r²SCAN+rVV10 gives Ag2CuO4V (P1) a heat of formation of -1.32 eV atom⁻¹. r2SCAN predicts that TaTcSi (P-62m) has a heat of formation of -0.66 eV atom⁻¹. r2SCAN predicts that Ca2BiVO6 (Cmc21) has a heat of formation of -2.71 eV atom⁻¹. HSE06 gives O20Sb12Si (I-4) a heat of formation of -1.38 eV atom⁻¹. r2SCAN predicts that AuMn2 (I4/mmm) has a heat of formation of -0.34 eV atom⁻¹. PBEsol predicts that C2HfSc (R-3m) has a heat of formation of -0.64 eV atom⁻¹. r2SCAN predicts that Co3AlO6 (R3) has a heat of formation of -1.80 eV atom⁻¹. HSE06 gives Br6NaScSr (P-31c) a heat of formation of -2.00 eV atom⁻¹. r2SCAN gives BeMgO4Si (Pnma) (no spin) a heat of formation of -2.89 eV atom⁻¹. r2SCAN predicts that Nb2ReW (Fm-3m) has a heat of formation of -0.21 eV atom⁻¹. HSE06 predicts that Bi2MgO2F4 (Pbca) has a heat of formation of -2.41 eV atom⁻¹. r²SCAN+rVV10 gives Bi2O8SiTe (P-1) a heat of formation of -1.69 eV atom⁻¹. r²SCAN+rVV10 gives Bi2O2(TeO3) (C2/c) a heat of formation of -1.32 eV atom⁻¹. r²SCAN+rVV10 gives As2S2Te (P2_1/c) a heat of formation of -0.12 eV atom⁻¹. r²SCAN+rVV10 gives ScMgRuB6 (Pbam) a heat of formation of -0.59 eV atom⁻¹. HSEsol gives RbMg3AuTe4 (R-3m) a heat of formation of -0.90 eV atom⁻¹. r2SCAN gives Ca4Pb3Tl (Cmmm) a heat of formation of -0.61 eV atom⁻¹. r²SCAN+D4 gives hafnium silicon telluride (I4/mmm) a heat of formation of -0.73 eV atom⁻¹. PBEsol predicts that Ir5Li3NiZn (Cm) has a heat of formation of -0.14 eV atom⁻¹. r2SCAN predicts that ordered Sn0.25Ge0.75O2 (Cmmm) has a heat of formation of -1.79 eV atom⁻¹. HSE06 predicts that platinum diselenide (Fd-3m) has a heat of formation of -0.49 eV atom⁻¹. r²SCAN+U gives Cu3KO2 (I4_1/acd) a heat of formation of -0.84 eV atom⁻¹. HSE06 predicts that MgIn2P12N22 (C2/m) has a heat of formation of -0.48 eV atom⁻¹. r2SCAN gives As3Sc7Se6 (P4/mmm) a heat of formation of -1.77 eV atom⁻¹.